gaseous ZrCp2Me, name: bis(cyclopentadienyl)(methyl)zirconium | binary-encounter-Bethe (BEB) theory on Hartree-Fock orbitals with an ωB97M-V threshold (remark: not checked against measurements; Hartree-Fock's electronic state may differ from DFT's) | total electron-impact ionization cross section at 8 eV: 0.562 Å² | total electron-impact ionization cross section at 10 eV: 1.61 Å² | total electron-impact ionization cross section at 12 eV: 3.63 Å² | total electron-impact ionization cross section at 15 eV: 6.59 Å² | total electron-impact ionization cross section at 20 eV: 12.7 Å² | total electron-impact ionization cross section at 30 eV: 21.5 Å²
gaseous AlMe(nBu), name: butyl(methyl)aluminium | binary-encounter-Bethe (BEB) theory on Hartree-Fock orbitals with an ωB97M-V threshold (remark: not checked against measurements) | total electron-impact ionization cross section at 8 eV: 0.439 Å² | total electron-impact ionization cross section at 10 eV: 0.975 Å² | total electron-impact ionization cross section at 12 eV: 1.63 Å² | total electron-impact ionization cross section at 15 eV: 3.29 Å² | total electron-impact ionization cross section at 20 eV: 7.21 Å² | total electron-impact ionization cross section at 30 eV: 12.6 Å²
gaseous CaI, name: calcium monoiodide | binary-encounter-Bethe (BEB) theory on Hartree-Fock orbitals with an ωB97M-V threshold (remark: not checked against measurements) | total electron-impact ionization cross section at 8 eV: 1.31 Å² | total electron-impact ionization cross section at 10 eV: 2.48 Å² | total electron-impact ionization cross section at 12 eV: 4.39 Å² | total electron-impact ionization cross section at 15 eV: 6.69 Å² | total electron-impact ionization cross section at 20 eV: 8.99 Å² | total electron-impact ionization cross section at 30 eV: 10.8 Å²
gaseous CuCp(C2H4), name: (cyclopentadienyl)(ethylene)copper | binary-encounter-Bethe (BEB) theory on Hartree-Fock orbitals with an ωB97M-V threshold (remark: not checked against measurements; Hartree-Fock's electronic state may differ from DFT's) | total electron-impact ionization cross section at 8 eV: 0.211 Å² | total electron-impact ionization cross section at 10 eV: 1.11 Å² | total electron-impact ionization cross section at 12 eV: 1.94 Å² | total electron-impact ionization cross section at 15 eV: 3.35 Å² | total electron-impact ionization cross section at 20 eV: 6.28 Å² | total electron-impact ionization cross section at 30 eV: 11.2 Å²
gaseous SiH2(NH2), name: amidodihydridosilicon | binary-encounter-Bethe (BEB) theory on Hartree-Fock orbitals with an ωB97M-V threshold (remark: not checked against measurements) | total electron-impact ionization cross section at 8 eV: 0.0873 Å² | total electron-impact ionization cross section at 10 eV: 0.440 Å² | total electron-impact ionization cross section at 12 eV: 0.774 Å² | total electron-impact ionization cross section at 15 eV: 1.57 Å² | total electron-impact ionization cross section at 20 eV: 3.07 Å² | total electron-impact ionization cross section at 30 eV: 5.18 Å²
gaseous AlMeI, name: iodo(methyl)aluminium | binary-encounter-Bethe (BEB) theory on Hartree-Fock orbitals with an ωB97M-V threshold (remark: not checked against measurements) | total electron-impact ionization cross section at 8 eV: 0.116 Å² | total electron-impact ionization cross section at 10 eV: 0.547 Å² | total electron-impact ionization cross section at 12 eV: 1.73 Å² | total electron-impact ionization cross section at 15 eV: 3.69 Å² | total electron-impact ionization cross section at 20 eV: 6.73 Å² | total electron-impact ionization cross section at 30 eV: 10.0 Å²
gaseous LaO, name: lanthanum monoxide | binary-encounter-Bethe (BEB) theory on Hartree-Fock orbitals with an ωB97M-V threshold (remark: not checked against measurements; Hartree-Fock's electronic state may differ from DFT's) | total electron-impact ionization cross section at 8 eV: 1.95 Å² | total electron-impact ionization cross section at 10 eV: 2.89 Å² | total electron-impact ionization cross section at 12 eV: 3.74 Å² | total electron-impact ionization cross section at 15 eV: 4.98 Å² | total electron-impact ionization cross section at 20 eV: 6.27 Å² | total electron-impact ionization cross section at 30 eV: 7.44 Å²
gaseous Mo(NtBu)H, name: (tert-butylimido)hydridomolybdenum | binary-encounter-Bethe (BEB) theory on Hartree-Fock orbitals with an ωB97M-V threshold (remark: not checked against measurements; Hartree-Fock's electronic state may differ from DFT's) | total electron-impact ionization cross section at 8 eV: 0.0742 Å² | total electron-impact ionization cross section at 10 eV: 0.448 Å² | total electron-impact ionization cross section at 12 eV: 1.18 Å² | total electron-impact ionization cross section at 15 eV: 2.98 Å² | total electron-impact ionization cross section at 20 eV: 6.89 Å² | total electron-impact ionization cross section at 30 eV: 12.4 Å²